At the r2SCAN meta-GGA level, the (110) surface of HfTa2N (space group P4/nmm) shows a surface energy per unit area of 2.21 J m-2. According to r2SCAN meta-GGA, the (112) GdPd<sub>2</sub>O<sub>4</sub> surface (space group I4<sub>1</sub>/a) has a surface energy per unit area of 1.60 J m-2. At the r2SCAN meta-GGA level, the (201) Sr<sub>2</sub>La<sub>2</sub>O<sub>5</sub> surface (space group Cmce) shows a surface energy per unit area of 1.02 J m-2. According to r2SCAN meta-GGA, the (0001) surface of Rb3ScV2O8 (space group P-3m1) (remark: may be polar) has a surface energy per unit area of 0.71 J m-2. According to r2SCAN+rVV10, the (02-21) LuScO<sub>2</sub> surface (space group R-3m) has a surface energy per unit area of 1.43 J m-2. According to r2SCAN meta-GGA, the (31-1) HfTeO<sub>5</sub> surface (space group Cc) (remark: may be polar) has a surface energy per unit area of 1.30 J m-2. According to r2SCAN meta-GGA, the (110) cubic cadmium telluride surface has a surface energy per unit area of 0.27 J m-2. At the r2SCAN meta-GGA level, the (0001) surface of SrHf(BO3)2 (space group R-3) shows a surface energy per unit area of 0.89 J m-2. At the r2SCAN meta-GGA level, the (110) Hf<sub>5</sub>FeSb<sub>2</sub> surface (space group I4/mcm) shows a surface energy per unit area of 1.35 J m-2. According to r2SCAN meta-GGA, the (510) V<sub>3</sub>W<sub>4</sub>Mo<sub>4</sub> surface (space group C2/m) has a surface energy per unit area of 3.39 J m-2. At the r2SCAN meta-GGA level, the (12-32) surface of Sr7CdAl12O24Se2 (space group R3m) shows a surface energy per unit area of 1.29 J m-2. According to r2SCAN meta-GGA, the (10-10) Cu<sub>3</sub>Ga surface (space group P6<sub>3</sub>/mmc) has a surface energy per unit area of 1.25 J m-2. At the r2SCAN+rVV10 level, the (20-1) Li<sub>2</sub>B<sub>2</sub>Se<sub>5</sub> surface (space group C2/c) shows a surface energy per unit area of 0.50 J m-2. At the r2SCAN meta-GGA level, the (102) surface of Mg13Ag3 (space group P-6m2) shows a surface energy per unit area of 0.79 J m-2. At the r2SCAN meta-GGA level, the (111) BaMoSiO<sub>6</sub> surface (space group Fddd) shows a surface energy per unit area of 0.56 J m-2. At the r2SCAN meta-GGA level, the (001) surface of CoZn3 (space group I4/mmm) shows a surface energy per unit area of 1.53 J m-2. At the r2SCAN meta-GGA level, the (10-12) GaZr<sub>3</sub>N<sub>2</sub> surface (space group P6<sub>3</sub>/mmc) shows a surface energy per unit area of 1.73 J m-2. According to r2SCAN meta-GGA, the (311) Ti<sub>3</sub>Zn<sub>3</sub>O surface (space group Fd-3m) has a surface energy per unit area of 1.93 J m-2. At the r2SCAN meta-GGA level, the (221) CsCl-type ScCo surface shows a surface energy per unit area of 2.06 J m-2. According to r2SCAN meta-GGA, the (041) surface of Mg3Au2Zn (space group Cmmm) has a surface energy per unit area of 0.94 J m-2. At the r2SCAN+rVV10 level, the (001) Ag<sub>3</sub>GeTe<sub>4</sub> surface (space group I-42m) shows a surface energy per unit area of 0.42 J m-2. According to r2SCAN+rVV10, the (120) β-NaFeO2-type cadmium germanium nitride surface has a surface energy per unit area of 1.86 J m-2. At the r2SCAN meta-GGA level, the (132) Nb<sub>3</sub>Mo<sub>2</sub>Ru surface (space group Cmmm) shows a surface energy per unit area of 2.76 J m-2. According to r2SCAN meta-GGA, the (110) Hf<sub>5</sub>IrSb<sub>2</sub> surface (space group I4/mcm) has a surface energy per unit area of 1.33 J m-2.